DFT results

Pd5Ag2Cu2Sn3 (space group Imm2) (-2.4% [001] uniaxial strain) was studied in GGA-PBEsol, where its V/N equals 15.8 Å³/atom. Within r²SCAN, Sc3In2N5 (space group Immm) (+3% biaxial (100) strain at constant perpendicular cell length) is found to have an E_strained − E_unstrained of 30.71 meV per atom and a mean in-plane stress (negative in compression) of 12.89 GPa. Within Stillinger-Weber (force field), Cd3Hg2ZnS6 (space group P3m1) is found to have an arithmetic mean of the Voigt and Reuss shear moduli of 34.31 GPa, an E_VRH of 88.50 GPa, a C11 of 119.5 GPa, a C12 of 46.88 GPa, a C13 of 43.61 GPa and a C33 of 124.0 GPa. Zn3SiSe2F6 (space group P-3m1) was studied in SevenNet-l3i5+D3(BJ) (machine-learned potential), where its V/N equals 17.3 Å³/atom. Within PBEsol+DMFT, FeRhPdMn (space group I-4m2) (at 3 GPa) is found to have a largest paramagnetic-state d-shell local moment at long times of 3.585 μ_B and a max. instantaneous d moment of 3.750 μ_B. MnSe2 (space group P-3m1) (uud state) was studied in LDA, where its max. atomic spin moment m_s equals 2.603 μ_B and its ΔE vs. the calculation with initially parallel spins equals 14.38 meV per Mn atom. Experiment gives MnSe2 (pyrite, Pa-3) an ordered moment of 5 μB (for Mn). Within r²SCAN, MgTi3N (space group Pm-3m) is found to have a Hill-averaged Poisson ratio of 0.266, a longitudinal sound speed in the polycrystalline material of 7.925 km/s, a polycrystalline transverse sound velocity of 4.477 km/s and a Debye temperature derived from elastic moduli of 606.0 K. CuTa2Sb3 (space group P-4m2) was studied in optB88-vdW, where its C33 equals 230.9 GPa, its C44 equals 72.36 GPa, its Hill-averaged Poisson ratio equals 0.262, its longitudinal sound speed in the polycrystalline material equals 4.517 km/s, its polycrystalline transverse sound velocity equals 2.567 km/s and its Debye temperature derived from elastic moduli equals 310.9 K. Within GGA-PBEsol, Ti2Rh (space group I4/mmm) (-1.5% [001] uniaxial strain) is found to have a density of states within about 0.2 eV of the Fermi energy of 0.490 states/eV per atom, a ⟨v_F⟩ of 4.028 10⁵ m/s, an E_strained − E_unstrained of 1.918 meV per atom and an applied uniaxial stress (σ > 0 for tension) of -2.771 GPa. Within GGA-PBEsol, MgPbSSe (space group R3m) (-1.2% [0001] uniaxial strain) is found to have a computed band-gap energy of 0.71 eV. Within mBJ, SnGe2SiO8 (space group Cmmm) (uniaxial strain ∥ [010]: +1.6%, transverse dimensions constant) is found to have a hole effective mass m_h* harmonically averaged over directions of 1.832 m_0. Zr3Pd3Al2Ga (space group Amm2) was studied in MN15-L, where its reflectance (589 nm) equals 58.83 %, its refractive index at 589 nm equals 3.525, its imaginary refractive index (589 nm) equals 3.711, its refractive index at 193 nm equals 1.337 and its imaginary refractive index (193 nm) equals 2.108. Within GGA-PBEsol, CdHfO3 (space group R-3) (at 6 GPa) is found to have a V/N of 12.5 Å³/atom. In4GaAs5 (space group I-4) was studied in HSE, where its computed band-gap energy equals 0.52 eV. In experiments on Ga0.2In0.8As (alloy, F-43m), the band gap is 0.51 eV (film, 300 K, direct; epitaxial single crystal on (100) GaAs, n = 1e17-1e18 cm-3, electroreflectance). Within LDA, In2GaTe2S (space group P4mm) (at 1 GPa) is found to have a computed band-gap energy of 0.00 eV. Within MACE-MPA-0 (machine-learned potential), NbCo3Al2 (space group P4/mmm) is found to have a min. optical phonon freq. at Γ (imag. as negative) of 115.3 cm-1.